Computed values

compound; symmetry; method; lowest optical phonon at the zone centre (negative if imaginary) [cm⁻¹]
Ti4PtAl5; P4/mmm; PET-OMat-S (machine-learned potential); 61.38